{"compound": "YFe4Ga8", "space_group": "I4/mmm", "method": "r²SCAN", "remark": "metallic, and in good metals electrons carry most of the heat", "K/μ": 1.84, "longitudinal elastic wave velocity (v_l) [km s⁻¹]": 4.96, "shear sound velocity [km s⁻¹]": 2.78, "mean sound velocity v_m [km s⁻¹]": 3.10, "Θ_D [K]": 375, "minimum phonon thermal conductivity [W m⁻¹ K⁻¹]": 0.97}
{"compound": "Ag2GeSiS4", "space_group": "Pmn21, No. 31", "method": "r²SCAN", "K/μ": 3.10, "longitudinal elastic wave velocity (v_l) [km s⁻¹]": 4.00, "shear sound velocity [km s⁻¹]": 1.90, "mean sound velocity v_m [km s⁻¹]": 2.14, "Θ_D [K]": 228, "minimum phonon thermal conductivity [W m⁻¹ K⁻¹]": 0.56}
{"compound": "Al2CrCl8", "space_group": "Pca21", "method": "r2SCAN+U+rVV10", "K/μ": 1.61, "longitudinal elastic wave velocity (v_l) [km s⁻¹]": 3.03, "shear sound velocity [km s⁻¹]": 1.77, "mean sound velocity v_m [km s⁻¹]": 1.96, "Θ_D [K]": 198, "minimum phonon thermal conductivity [W m⁻¹ K⁻¹]": 0.42}
{"compound": "SrYIn", "space_group": "P4/nmm, No. 129", "method": "r²SCAN", "remark": "metallic, and in good metals electrons carry most of the heat", "K/μ": 2.10, "longitudinal elastic wave velocity (v_l) [km s⁻¹]": 3.41, "shear sound velocity [km s⁻¹]": 1.84, "mean sound velocity v_m [km s⁻¹]": 2.06, "Θ_D [K]": 185, "minimum phonon thermal conductivity [W m⁻¹ K⁻¹]": 0.36}
{"compound": "TiRuO4", "space_group": "Cmmm", "method": "r²SCAN", "K/μ": 2.30, "longitudinal elastic wave velocity (v_l) [km s⁻¹]": 8.45, "shear sound velocity [km s⁻¹]": 4.43, "mean sound velocity v_m [km s⁻¹]": 4.96, "Θ_D [K]": 673, "minimum phonon thermal conductivity [W m⁻¹ K⁻¹]": 2.0}
{"compound": "Ba4RhSbO8", "space_group": "Cmmm, No. 65", "method": "r²SCAN", "K/μ": 1.95, "longitudinal elastic wave velocity (v_l) [km s⁻¹]": 5.29, "shear sound velocity [km s⁻¹]": 2.92, "mean sound velocity v_m [km s⁻¹]": 3.25, "Θ_D [K]": 386, "minimum phonon thermal conductivity [W m⁻¹ K⁻¹]": 0.98}
{"compound": "scheelite-type ScVO4", "space_group": "I41/a", "method": "r²SCAN", "K/μ": 3.33, "longitudinal elastic wave velocity (v_l) [km s⁻¹]": 7.57, "shear sound velocity [km s⁻¹]": 3.51, "mean sound velocity v_m [km s⁻¹]": 3.95, "Θ_D [K]": 539, "minimum phonon thermal conductivity [W m⁻¹ K⁻¹]": 1.7}
{"compound": "BaAg2In10", "space_group": "Fmmm, No. 69", "method": "r²SCAN", "remark": "metallic, and in good metals electrons carry most of the heat", "K/μ": 3.45, "longitudinal elastic wave velocity (v_l) [km s⁻¹]": 2.86, "shear sound velocity [km s⁻¹]": 1.31, "mean sound velocity v_m [km s⁻¹]": 1.47, "Θ_D [K]": 148, "minimum phonon thermal conductivity [W m⁻¹ K⁻¹]": 0.35}
{"compound": "HfZrMn4", "space_group": "P63mc, No. 186", "method": "r²SCAN", "remark": "metallic, and in good metals electrons carry most of the heat", "K/μ": 1.04, "longitudinal elastic wave velocity (v_l) [km s⁻¹]": 4.92, "shear sound velocity [km s⁻¹]": 3.19, "mean sound velocity v_m [km s⁻¹]": 3.50, "Θ_D [K]": 412, "minimum phonon thermal conductivity [W m⁻¹ K⁻¹]": 0.98}
{"compound": "C7H4O2ClF", "space_group": "P-1, No. 2", "method": "r2SCAN+rVV10", "K/μ": 2.35, "longitudinal elastic wave velocity (v_l) [km s⁻¹]": 3.72, "shear sound velocity [km s⁻¹]": 1.94, "mean sound velocity v_m [km s⁻¹]": 2.17, "Θ_D [K]": 295, "minimum phonon thermal conductivity [W m⁻¹ K⁻¹]": 0.88}
{"compound": "NbBe3", "space_group": "R-3m", "method": "r²SCAN", "remark": "metallic, and in good metals electrons carry most of the heat", "K/μ": 1.17, "longitudinal elastic wave velocity (v_l) [km s⁻¹]": 8.47, "shear sound velocity [km s⁻¹]": 5.35, "mean sound velocity v_m [km s⁻¹]": 5.89, "Θ_D [K]": 801, "minimum phonon thermal conductivity [W m⁻¹ K⁻¹]": 2.2}
{"compound": "C3H10Cd2N2Se2", "space_group": "Cmc21", "method": "r2SCAN+rVV10", "K/μ": 3.36, "longitudinal elastic wave velocity (v_l) [km s⁻¹]": 3.25, "shear sound velocity [km s⁻¹]": 1.50, "mean sound velocity v_m [km s⁻¹]": 1.69, "Θ_D [K]": 217, "minimum phonon thermal conductivity [W m⁻¹ K⁻¹]": 0.65}
{"compound": "Y4MgV3O12", "space_group": "P-1, No. 2", "method": "r2SCAN+U", "K/μ": 2.03, "longitudinal elastic wave velocity (v_l) [km s⁻¹]": 7.56, "shear sound velocity [km s⁻¹]": 4.12, "mean sound velocity v_m [km s⁻¹]": 4.60, "Θ_D [K]": 612, "minimum phonon thermal conductivity [W m⁻¹ K⁻¹]": 1.8}
{"compound": "URhSi", "space_group": "Pnma, No. 62", "method": "r²SCAN", "remark": "metallic, and in good metals electrons carry most of the heat", "K/μ": 2.07, "longitudinal elastic wave velocity (v_l) [km s⁻¹]": 4.31, "shear sound velocity [km s⁻¹]": 2.34, "mean sound velocity v_m [km s⁻¹]": 2.61, "Θ_D [K]": 296, "minimum phonon thermal conductivity [W m⁻¹ K⁻¹]": 0.73}
{"compound": "K5H3S5O14", "space_group": "C2/m, No. 12", "method": "r²SCAN", "K/μ": 2.40, "longitudinal elastic wave velocity (v_l) [km s⁻¹]": 3.81, "shear sound velocity [km s⁻¹]": 1.97, "mean sound velocity v_m [km s⁻¹]": 2.21, "Θ_D [K]": 262, "minimum phonon thermal conductivity [W m⁻¹ K⁻¹]": 0.68}
{"compound": "Zr6CoGa2", "space_group": "P-62m, No. 189", "method": "r²SCAN", "remark": "metallic, and in good metals electrons carry most of the heat", "K/μ": 2.02, "longitudinal elastic wave velocity (v_l) [km s⁻¹]": 5.22, "shear sound velocity [km s⁻¹]": 2.85, "mean sound velocity v_m [km s⁻¹]": 3.17, "Θ_D [K]": 349, "minimum phonon thermal conductivity [W m⁻¹ K⁻¹]": 0.83}
{"compound": "Sr2La2CuTi3O12", "space_group": "P4/mmm, No. 123", "method": "r²SCAN", "K/μ": 1.96, "longitudinal elastic wave velocity (v_l) [km s⁻¹]": 6.36, "shear sound velocity [km s⁻¹]": 3.50, "mean sound velocity v_m [km s⁻¹]": 3.90, "Θ_D [K]": 499, "minimum phonon thermal conductivity [W m⁻¹ K⁻¹]": 1.4}
{"compound": "Ti3NbGa2C2", "space_group": "P3m1, No. 156", "method": "r²SCAN", "remark": "metallic, and in good metals electrons carry most of the heat", "K/μ": 1.36, "longitudinal elastic wave velocity (v_l) [km s⁻¹]": 7.29, "shear sound velocity [km s⁻¹]": 4.44, "mean sound velocity v_m [km s⁻¹]": 4.91, "Θ_D [K]": 609, "minimum phonon thermal conductivity [W m⁻¹ K⁻¹]": 1.6}
{"compound": "Sr2GdRuO6", "space_group": "P21/c", "method": "r²SCAN", "K/μ": 2.17, "longitudinal elastic wave velocity (v_l) [km s⁻¹]": 6.12, "shear sound velocity [km s⁻¹]": 3.27, "mean sound velocity v_m [km s⁻¹]": 3.65, "Θ_D [K]": 452, "minimum phonon thermal conductivity [W m⁻¹ K⁻¹]": 1.2}
{"compound": "Sr2Ag4GaSn3", "space_group": "P-4m2", "method": "r²SCAN", "remark": "metallic, and in good metals electrons carry most of the heat", "K/μ": 3.27, "longitudinal elastic wave velocity (v_l) [km s⁻¹]": 3.42, "shear sound velocity [km s⁻¹]": 1.59, "mean sound velocity v_m [km s⁻¹]": 1.80, "Θ_D [K]": 184, "minimum phonon thermal conductivity [W m⁻¹ K⁻¹]": 0.44}
{"compound": "BaHfS3 (barium hafnium sulfide)", "space_group": "C2/m, No. 12", "method": "r2SCAN+rVV10", "K/μ": 2.59, "longitudinal elastic wave velocity (v_l) [km s⁻¹]": 3.63, "shear sound velocity [km s⁻¹]": 1.83, "mean sound velocity v_m [km s⁻¹]": 2.06, "Θ_D [K]": 209, "minimum phonon thermal conductivity [W m⁻¹ K⁻¹]": 0.47}
{"compound": "FeZrF6", "space_group": "P-1, No. 2", "method": "r2SCAN+U", "K/μ": 0.61, "longitudinal elastic wave velocity (v_l) [km s⁻¹]": 2.77, "shear sound velocity [km s⁻¹]": 1.99, "mean sound velocity v_m [km s⁻¹]": 2.15, "Θ_D [K]": 257, "minimum phonon thermal conductivity [W m⁻¹ K⁻¹]": 0.60}
{"compound": "ErMn2O5", "space_group": "Pbam", "method": "r2SCAN+U", "K/μ": 1.93, "longitudinal elastic wave velocity (v_l) [km s⁻¹]": 6.66, "shear sound velocity [km s⁻¹]": 3.68, "mean sound velocity v_m [km s⁻¹]": 4.10, "Θ_D [K]": 554, "minimum phonon thermal conductivity [W m⁻¹ K⁻¹]": 1.6}
{"compound": "BiB2O4F", "space_group": "P32", "method": "r²SCAN", "K/μ": 1.57, "longitudinal elastic wave velocity (v_l) [km s⁻¹]": 5.38, "shear sound velocity [km s⁻¹]": 3.16, "mean sound velocity v_m [km s⁻¹]": 3.50, "Θ_D [K]": 475, "minimum phonon thermal conductivity [W m⁻¹ K⁻¹]": 1.4}
{"compound": "U4CoGa12", "space_group": "Im-3m, No. 229", "method": "r²SCAN", "remark": "metallic, and in good metals electrons carry most of the heat", "K/μ": 1.32, "longitudinal elastic wave velocity (v_l) [km s⁻¹]": 4.49, "shear sound velocity [km s⁻¹]": 2.76, "mean sound velocity v_m [km s⁻¹]": 3.04, "Θ_D [K]": 343, "minimum phonon thermal conductivity [W m⁻¹ K⁻¹]": 0.80}
{"compound": "CaSnS3", "space_group": "R-3, No. 148", "method": "r²SCAN", "K/μ": 2.46, "longitudinal elastic wave velocity (v_l) [km s⁻¹]": 5.25, "shear sound velocity [km s⁻¹]": 2.70, "mean sound velocity v_m [km s⁻¹]": 3.02, "Θ_D [K]": 312, "minimum phonon thermal conductivity [W m⁻¹ K⁻¹]": 0.71}
{"compound": "Na2Ca3Si3O10", "space_group": "C2/c, No. 15", "method": "r²SCAN", "K/μ": 1.81, "longitudinal elastic wave velocity (v_l) [km s⁻¹]": 6.96, "shear sound velocity [km s⁻¹]": 3.92, "mean sound velocity v_m [km s⁻¹]": 4.36, "Θ_D [K]": 551, "minimum phonon thermal conductivity [W m⁻¹ K⁻¹]": 1.5}
{"compound": "Ca3Zn2Al4", "space_group": "C2/m", "method": "r²SCAN", "remark": "metallic, and in good metals electrons carry most of the heat", "K/μ": 1.22, "longitudinal elastic wave velocity (v_l) [km s⁻¹]": 6.00, "shear sound velocity [km s⁻¹]": 3.75, "mean sound velocity v_m [km s⁻¹]": 4.14, "Θ_D [K]": 439, "minimum phonon thermal conductivity [W m⁻¹ K⁻¹]": 0.96}
{"compound": "MgBr2", "space_group": "P-3m1", "method": "r2SCAN+rVV10", "K/μ": 1.72, "longitudinal elastic wave velocity (v_l) [km s⁻¹]": 3.14, "shear sound velocity [km s⁻¹]": 1.80, "mean sound velocity v_m [km s⁻¹]": 2.00, "Θ_D [K]": 199, "minimum phonon thermal conductivity [W m⁻¹ K⁻¹]": 0.42}
{"compound": "CoNi5", "space_group": "P-6m2, No. 187", "method": "r²SCAN", "remark": "metallic, and in good metals electrons carry most of the heat", "K/μ": 2.27, "longitudinal elastic wave velocity (v_l) [km s⁻¹]": 6.13, "shear sound velocity [km s⁻¹]": 3.23, "mean sound velocity v_m [km s⁻¹]": 3.61, "Θ_D [K]": 489, "minimum phonon thermal conductivity [W m⁻¹ K⁻¹]": 1.5}
{"compound": "Ta10SeS3", "space_group": "P4mm, No. 99", "method": "r2SCAN+rVV10", "remark": "metallic, and in good metals electrons carry most of the heat", "K/μ": 1.83, "longitudinal elastic wave velocity (v_l) [km s⁻¹]": 3.70, "shear sound velocity [km s⁻¹]": 2.08, "mean sound velocity v_m [km s⁻¹]": 2.31, "Θ_D [K]": 266, "minimum phonon thermal conductivity [W m⁻¹ K⁻¹]": 0.65}
{"compound": "WNi4Pt", "space_group": "F-43m, No. 216", "method": "r²SCAN", "remark": "metallic, and in good metals electrons carry most of the heat", "K/μ": 2.09, "longitudinal elastic wave velocity (v_l) [km s⁻¹]": 5.60, "shear sound velocity [km s⁻¹]": 3.03, "mean sound velocity v_m [km s⁻¹]": 3.38, "Θ_D [K]": 442, "minimum phonon thermal conductivity [W m⁻¹ K⁻¹]": 1.3}